First-principles data

| Crystal | Case | Functional | Remark | ΔG(lower → upper point) at T = 25 °C using the barrier-determining pair from ωB97M-V [kJ/mol] |
|---|---|---|---|---|
| aqueous cleavage of the Si-N bond of SiF2-NH in the ring SiF2NH(SiH2NH)2 (a cluster model of silicon nitride) by water | microsolvated by 3 additional waters, in pure water, associative channel | B3LYP-D4/C-PCM | this method missed its lab check; ωB97M-V's Si-N barriers are far below those from measured etch rates | 64.9 |
| the aqueous cleavage of the Ge-O bond of GeH2(SiH3)-OH (a cluster model of SiGe) by F⁻ | 3 further explicit waters, etchant at 1 mol/L, associative path | B3LYP-D4/C-PCM | this method missed its lab check; rough, as its top isn't a saddle | 83.2 |
| aqueous cleavage of the Si-H bond of Si(OSiH3)3-H (a cluster model of silicon's native oxide) by OH⁻ with N(CH3)4⁺ | 1 M pre-complexed etchant, +3 explicit H2O, associative route | B3LYP-D4/C-PCM | this method missed its lab check | 51.1 |
| aqueous cleavage of the Hf-O bond of Hf(OH)3-OY(OH)2(H2O) (a cluster model of doped or mixed HfO2) by water | pure-water hydrolysis, 3 explicit water molecules added | B3LYP-D4/C-PCM | this method missed its lab check; the metal has fewer neighbors than in many solids, so may react far more easily than its film; the metal may hold too few waters; ωB97M-V's barriers on metals are below measured ones; forms with a further bridge, which can be much lower, were left out | 53.1 |
| aqueous oxidation of the Si-H bond of Si(OSiH3)2(SiH3)-H (a cluster model of silicon's native oxide) by H2O2 | stepwise oxidative pathway, 1 M etchant, 3 added explicit waters | B3LYP-D4/C-PCM | this method missed its lab check | 101.4 |
| H2F3⁻-mediated Si–N bond breaking in the Si(NH2)3-N(SiH3)2 cluster model of silicon nitride in water | 3 additional explicit water molecules, 1 M etchant, associative mechanism | B3LYP-D4/C-PCM | this method missed its lab check; probably overstates the barrier, as another protonated group would leave first; ωB97M-V's Si-N barriers are far below those from measured etch rates | 58.9 |
| OH⁻ attack on a Si(OH)F2-OSi(OH)3 cluster representing SiO2 with Si–O bond rupture in aqueous medium | 3 additional explicit water molecules, 1 M etchant, associative mechanism | B3LYP-D4/C-PCM | this method missed its lab check | 51.8 |
| aqueous-phase scission of the tin–oxygen bond in Sn(OH)3-OSn(OH)3 (a molecular model for SnO2) by H2SO4 | 3 extra explicit H2O, [preassociated etchant] = 1 M, via initial coordination of the entering group to the metal | B3LYP-D4/C-PCM | this method missed its lab check; the metal has fewer neighbors than in many solids, so may react far more easily than its film; the metal may hold too few waters; ωB97M-V's barriers on metals are below measured ones; forms with a further bridge, which can be much lower, were left out | 49.7 |
| aqueous cleavage of the Ti-N bond of Ti(OH)3-NHTi(OH)3 (a cluster model of the oxidised surface of a nitride of Ti) by oxalic acid | extra explicit waters: 3, etchant: 1 M, path: new group binds to the metal first | B3LYP-D4/C-PCM | this method missed its lab check; rough, as its top isn't a saddle; the metal has fewer neighbors than in many solids, so may react far more easily than its film; the metal may hold too few waters; ωB97M-V's barriers on metals are below measured ones; forms with a further bridge, which can be much lower, were left out | 47.8 |
| H2SO4-facilitated splitting of the Si–N linkage of SiF3-N(SiH3)2 (a molecular model of silicon nitride) by water in aqueous media | 1 M pre-complexed etchant, +3 explicit H2O, associative route | B3LYP-D4/C-PCM | this method missed its lab check; ωB97M-V's Si-N barriers are far below those from measured etch rates | 38.6 |
| HF-assisted hydrolysis of the Si–F bond in SiH3-F in aqueous solution | 3 additional explicit water molecules, 1 M etchant, associative mechanism | B3LYP-D4/C-PCM | this method missed its lab check | 61.6 |
| Si–O bond scission by the F⁻ ion in water for the SiH2(OSiH3)–OSiH3 cluster model of hydrogen silsesquioxane (HSQ) | 3 additional explicit water molecules, 1 M etchant, associative mechanism | B3LYP-D4/C-PCM | this method missed its lab check; rough, as its top isn't a saddle | 112.0 |
| aqueous cleavage of the Si-N bond of Si(OPO(OH)2)(OH)2-NHSiH3 (a cluster model of nitride in phosphoric acid) by HF | 3 additional explicit water molecules, 1 M etchant, associative mechanism | B3LYP-D4/C-PCM | this method missed its lab check; ωB97M-V's Si-N barriers are far below those from measured etch rates | 31.5 |
| cleavage of the Si–Si bond in the Si cluster model Si(SiH3)2(OH)-SiH3 by aqueous OH⁻ | 3 additional explicit water molecules, 1 M etchant, associative mechanism | B3LYP-D4/C-PCM | this method missed its lab check | 61.9 |
| scission of the Si–N bond in a corner SiH-NH moiety of the Si4(NH)6 cage, a molecular model of silicon nitride with H substituents at the remaining corners, by aqueous HF2⁻ | 3 additional explicit water molecules, 1 M etchant, associative mechanism | B3LYP-D4/C-PCM | this method missed its lab check; ωB97M-V's Si-N barriers are far below those from measured etch rates | 24.8 |
| Ge–H oxidation reaction between the germanium model cluster Ge(GeH3)(OH)2-H and H2O2 in water | 3 additional explicit water molecules, 1 M etchant, single-step oxidation | B3LYP-D4/C-PCM | this method missed its lab check; B3LYP-D4 and ωB97M-V disagree, so the saddle may be misplaced; ωB97M-V's barriers for Ge and SiGe are far above those from measured etch rates | 111.8 |
| the aqueous cleavage of the Sn-O bond of Sn(OH)3-OSi(OH)3 (a cluster model of a silicate of Sn) by HF with H3O⁺ | 3 further explicit waters, etchant at 1 mol/L, its parts already together, a path on which the metal first binds the new group | B3LYP-D4/C-PCM | this method missed its lab check; the metal has fewer neighbors than in many solids, so may react far more easily than its film; the metal may hold too few waters; ωB97M-V's barriers on metals are below measured ones; forms with a further bridge, which can be much lower, were left out | 60.9 |
| Ti–N bond scission by HBr(aq) in the Ti(OH)3-NHTi(OH)3 cluster model of an oxidized Ti nitride surface | 3 extra explicit H2O, [preassociated etchant] = 1 M, via initial coordination of the entering group to the metal | B3LYP-D4/C-PCM | this method missed its lab check; the metal has fewer neighbors than in many solids, so may react far more easily than its film; the metal may hold too few waters; ωB97M-V's barriers on metals are below measured ones; forms with a further bridge, which can be much lower, were left out | 34.3 |
| Ge(SiH3)2F-H + CH3CO3H reaction in water (Ge-H bond oxidation, SiGe cluster model) | stepwise oxidative pathway, 1 M etchant, 3 added explicit waters | B3LYP-D4/C-PCM | this method missed its lab check; B3LYP-D4 and ωB97M-V disagree, so the saddle may be misplaced; ωB97M-V's barriers for Ge and SiGe are far above those from measured etch rates | 85.1 |
| cleavage of the Si–Si bond in the Si cluster model Si(SiH3)F2-SiH3 by aqueous OH⁻ | 3 additional explicit water molecules, 1 M etchant, associative mechanism | B3LYP-D4/C-PCM | this method missed its lab check | 53.2 |
| cleavage of the Ge–H bond in the germanium cluster model GeH(GeH3)2–H by HF in aqueous solution | no further explicit waters, etchant at 1 mol/L, direct path with no adduct | B3LYP-D4/C-PCM | this method missed its lab check; ωB97M-V's barriers for Ge and SiGe are far above those from measured etch rates | 162.4 |
| the aqueous cleavage of the Si-N bond of Si(NHSiH3)F2-NHSiH3 (a cluster model of silicon nitride) by water | 3 further explicit waters, in pure water, associative path | B3LYP-D4/C-PCM | this method missed its lab check; ωB97M-V's Si-N barriers are far below those from measured etch rates | 36.0 |
| H3PO4-facilitated splitting of the Si–N linkage of Si(NH2)F2-NHSiH3 (a molecular model of silicon nitride) by water in aqueous media | 3 additional explicit water molecules, 1 M etchant, associative mechanism | B3LYP-D4/C-PCM | this method missed its lab check; probably overstates the barrier, as another protonated group would leave first; ωB97M-V's Si-N barriers are far below those from measured etch rates | 60.1 |
| rupture of the silicon–oxygen bond of the low-k organosilicate model compound Si(CH3)3-OSiH3 by HCl in an aqueous medium | 3 additional explicit water molecules, 1 M preassociated etchant, direct pathway without adduct formation | B3LYP-D4/C-PCM | this method missed its lab check | 99.5 |
| aqueous cleavage of the B-N bond of B(OH)2-NHB(NH2)2 (a cluster model of boron nitride) by HF2⁻ | 3 additional explicit water molecules, 1 M etchant, associative mechanism | B3LYP-D4/C-PCM | this method missed its lab check | 59.1 |
| wet-etch reaction in which aqueous F⁻ breaks the Si-Si bond of silicon modeled as a SiH2(OH)-SiH2SiH3 cluster | 3 additional explicit water molecules, 1 M etchant, associative mechanism | B3LYP-D4/C-PCM | this method missed its lab check | 72.1 |
| the aqueous cleavage of the Si-N bond of Si(OH)3-NHSi(OH)3 (a cluster model of silicon nitride) by acid hydrolysis with H3O⁺ | 3 further explicit waters, etchant at 1 mol/L, associative path | B3LYP-D4/C-PCM | this method missed its lab check; ωB97M-V's Si-N barriers are far below those from measured etch rates | 42.7 |
| the aqueous cleavage of the Si-N bond of Si(OH)2F-NHSiH3 (a cluster model of silicon nitride) by HF | 3 further explicit waters, etchant at 1 mol/L, associative path | B3LYP-D4/C-PCM | this method missed its lab check; ωB97M-V's Si-N barriers are far below those from measured etch rates | 45.1 |
| aqueous cleavage of the Ge-Cl bond of Ge(OH)3-Cl by HF with H3O⁺ | 1 M pre-complexed etchant, +3 explicit H2O, associative route | B3LYP-D4/C-PCM | this method missed its lab check | 43.3 |
| aqueous-phase Si-Si bond-breaking reaction of OH⁻ with SiH2-SiH2 in cyclic SiH2(SiH2)5 (a model compound for amorphous Si) | 3 additional explicit water molecules, 1 M etchant, associative mechanism | B3LYP-D4/C-PCM | this method missed its lab check | 77.2 |
| aqueous cleavage of the Si-C bond of Si(OH)3-C≡CH (a cluster model of a low-k film, as made or after a plasma) by water | microsolvated by 3 additional waters, in pure water, associative channel | B3LYP-D4/C-PCM | this method missed its lab check | 126.1 |
| OH⁻ attack on a Ga(OH)2(H2O)-AsH2 cluster representing GaAs with Ga–As bond rupture in aqueous medium | no further explicit waters, etchant at 1 mol/L, hydrolysis | B3LYP-D4/C-PCM | this method missed its lab check; the metal has fewer neighbors than in many solids, so may react far more easily than its film; the metal may hold too few waters; with so few waters the separated reactants lie too high, so the etchant seems too reactive; ωB97M-V's barriers on metals are below measured ones | 109.1 |